First-principles data

aminated (001)-oriented monoclinic HfO2 with surface densities of 3.8 nm⁻² for bridging NH2 and 3.8 nm⁻² for bridging OH, O atom (bonded to H and C, and to Hf of the surface; accepting an H bond from N, donating an H bond to O) of intact adsorbed MeOH, coverage 0.95 × 10¹⁴ cm⁻² by r2SCAN ΔSCF on r2SCAN+rVV10 geometries (remark: its lab check passed, but had no case like this; the surface is metastable, as it has a lower form) -> O 1s core ionization energy (relative to the vacuum level of the surface with no adsorbate, calibrated using one experimental peak) 538.15 eV, O 1s core-level shift with respect to the substrate line 3.44 eV, O 1s initial-state shift vs. the substrate line 1.93 eV, ΔBE_final(O 1s) vs. substrate peak 1.51 eV
hydroxylated bixbyite In2O3(111), with 3.4 bridging OH per nm², surface O atom (bonded to 3 In, and to Ga of the adsorbate; 0.4 Å below the adsorbate-free surface's top heavy atom) beside the adsorbed product of the step O-GaEt2* + H2O → O-GaEt(OH)* + C2H6 (earlier: GaEt3 binds at O-H and loses Et as C2H6), coverage 0.56 per nm² by PBEsol ΔSCF on r2SCAN+rVV10 geometries (remark: its lab check passed, but had no case like this; the product may have lower forms) -> O 1s core ionization energy (relative to the vacuum level of the surface with no adsorbate, calibrated using one experimental peak) 534.53 eV, O 1s core-level shift with respect to the substrate line 0.47 eV
hydroxylated wurtzite ZnO(10-10) bearing terminal OH, bridging OH and H2O at 3.0, 3.0 and 3.0 per nm² respectively, surface O atom (bonded to H and Zn, and to Sn of the adsorbate; donating an H bond to O; 0.1 Å below the adsorbate-free surface's top heavy atom; one of 2 alike) beside the adsorbed product of the step O-H* + Sn(NMe2)4 → O-Sn(NMe2)3* + HNMe2, coverage 0.75 × 10¹⁴ cm⁻² by PBEsol ΔSCF on r2SCAN+rVV10 geometries (remark: its lab check passed, but had no case like this; the product may have lower forms) -> O 1s core ionization energy (relative to the vacuum level of the surface with no adsorbate, calibrated using one experimental peak) 535.86 eV, O 1s core-level shift with respect to the substrate line 0.81 eV
F-covered Si(100)-p(2×1) with all dimers doubly occupied (one F per dimer Si), O atom (in C5H2F6O2; bonded to C, and to Si of the surface; accepting an H bond from O) of reacted hexafluoroacetylacetone (enol) (inserted into a surface Si-Si bond), coverage 0.85 × 10¹⁴ cm⁻² by HSE06 ΔSCF on r2SCAN+rVV10 geometries (remark: its lab check passed, but had no case like this; other products may be lower) -> O 1s core ionization energy (relative to the vacuum level of the surface with no adsorbate, calibrated using one experimental peak) 538.50 eV
TiN(111) with a full NH adlayer extending the nitrogen sublattice, O atom (bonded to Ti of the surface) of adsorbed atomic O, coverage 1.08 × 10¹⁴ cm⁻² by r2SCAN ΔSCF on r2SCAN+rVV10 geometries (remark: its lab check passed, but had no case like this; an idealized termination; a bond of the surface opens) -> O 1s binding energy (referenced to the Fermi level, calibrated to one measured line) 529.06 eV
bare, distorted (100) surface of cubic TaN, O atom (bonded to C; one of 2 alike) of intact adsorbed dicobalt hexacarbonyl tert-butylacetylene, coverage 0.65 × 10¹⁴ cm⁻² by RPBE ΔSCF on r2SCAN+rVV10 geometries (remark: its lab check passed, but had no case like this; the thin slab distorts; the surface is metastable, as it has a lower form; a lower magnetic state wasn't used; partly dissociated, with a bond stretched by over 18%; the slab is probably too thin, so it may be 0.4 eV off; a charge-transfer final state, so the main line may lie higher) -> O 1s binding energy (referenced to the Fermi level, calibrated to one measured line) 532.61 eV
ZrO2(-111) (monoclinic, hydroxylated, bridging OH at 4.5 nm⁻²), surface O atom (bonded to 3 Zr, and to Zn of the adsorbate; 1.2 Å below the adsorbate-free surface's top heavy atom) beside intact adsorbed ZnEt2, coverage 0.75 × 10¹⁴ cm⁻² by PBEsol ΔSCF on r2SCAN+rVV10 geometries (remark: its lab check passed, but had no case like this; a bond of the surface opens) -> O 1s core ionization energy (relative to the vacuum level of the surface with no adsorbate, calibrated using one experimental peak) 534.56 eV, O 1s core-level shift with respect to the substrate line -0.27 eV
Ir(111)-(2×2) with 0.25 ML of O in fcc sites, O atom (bonded to H and C; donating an H bond to O) of intact adsorbed EtCOOH, coverage 0.98 × 10¹⁴ cm⁻² by r2SCAN ΔSCF on r2SCAN+rVV10 geometries (remark: its lab check passed, but had no case like this; at best metastable, as a reacted form is lower) -> O 1s binding energy (referenced to the Fermi level, calibrated to one measured line) 533.15 eV
α-cristobalite SiO2(101) surface with 4.9 single silanol groups per nm², O atom (in C2H6OSSb; bonded to C and Sb; accepting an H bond from O) of the adsorbed product of the step O-Sb(OEt)2* + H2S → O-Sb(OEt)(SH)* + EtOH (earlier: Sb(OEt)3 binds at O-H and loses OEt as EtOH), coverage 0.61 × 10¹⁴ cm⁻² by HSE06 ΔSCF on r2SCAN+rVV10 geometries (remark: its lab check passed, but had no case like this; the product may have lower forms; less sure, as electrons probably drifted into a level that the hole pulls down) -> O 1s core ionization energy (relative to the vacuum level of the surface with no adsorbate, calibrated using one experimental peak) 537.25 eV, O 1s core-level shift with respect to the substrate line -0.70 eV
am-Al2O3 with a surface OH concentration of 7.2 per nm², surface O atom (bonded to H and Al, and to Zn of the adsorbate; 0.5 Å below the adsorbate-free surface's top heavy atom) beside the adsorbed product of the step O-H* + ZnEt2 → O-ZnEt* + C2H6, coverage 0.90 × 10¹⁴ cm⁻² by PBEsol ΔSCF on r2SCAN+rVV10 geometries (remark: its lab check passed, but had no case like this; one small patch, and a learned potential made the glass; the surface is metastable, as it has a lower form; the product may have lower forms) -> O 1s core ionization energy (relative to the vacuum level of the surface with no adsorbate, calibrated using one experimental peak) 537.65 eV, O 1s core-level shift with respect to the substrate line 1.61 eV
bare rutile SnO2(110), surface O atom (bonded to 2 Sn, and to Si of the adsorbate; level with the adsorbate-free surface's top heavy atom) beside reacted SiMe3Cl (split into C3H9Si (on O) and Cl (on Sn)), coverage 0.78 per nm² by PBEsol ΔSCF on r2SCAN+rVV10 geometries (remark: its lab check passed, but had no case like this; other products may be lower) -> O 1s core ionization energy (relative to the vacuum level of the surface with no adsorbate, calibrated using one experimental peak) 537.37 eV, O 1s core-level shift with respect to the substrate line 0.54 eV
am-Ta2O5 with a surface OH concentration of 4.7 per nm², surface O atom (bonded to 2 Ta, and to Al of the adsorbate; 2.5 Å below the adsorbate-free surface's top heavy atom) beside the adsorbed product of the step O-H* + O-AlEt2* → (O)2AlEt* + C2H6 (earlier: AlEt3 monomer binds at O-H and loses Et as C2H6), coverage 0.79 × 10¹⁴ cm⁻² by HSE06 ΔSCF on r2SCAN+rVV10 geometries (remark: its lab check passed, but had no case like this; one small patch, and a learned potential made the glass; the surface is metastable, as it has a lower form; the product may have lower forms) -> O 1s core ionization energy (relative to the vacuum level of the surface with no adsorbate, calibrated using one experimental peak) 536.06 eV, O 1s core-level shift with respect to the substrate line 0.74 eV